Simulation summary

LiTlNpI6 (P-31c)
functional: r²SCAN+U
highest ν_NQR(I): 78.0 MHz

Sr2GaNbO6 (Fm-3m)
functional: r2SCAN meta-GGA
highest ν_NQR(O): 0.582 MHz